Computed values

Calculations on H in an interstitial position in MgAl$_{2}$SiN$_{4}$ [I$\bar{4}$2m] (under the most favorable growth conditions for the defect) with r²SCAN with HSE06 band edges yield an E$_{form}$ (E$_{F}$ at midgap) of 1.59 eV.
Calculations on Cl on the As site in cubic gallium(III) arsenide (under the most favorable growth conditions for the defect) with r²SCAN with HSE06 band edges (remark: further charges may be stable) yield an E$_{form}$ (E$_{F}$ at midgap) of 1.83 eV.
Calculations on H in an interstitial position in orthorhombic beryllium silicon nitride [Pna2$_{1}$] (under the most favorable growth conditions for the defect) with r²SCAN with HSE06 band edges yield an E$_{form}$ (E$_{F}$ at midgap) of 2.45 eV.
With r²SCAN with HSE06 band edges, we obtain for Al on Ca's site in Ca3Al2Si3O12 [Ia-3d] (in the growth that favours it most) an E$_{form}$ (E$_{F}$ at midgap) of 1.06 eV.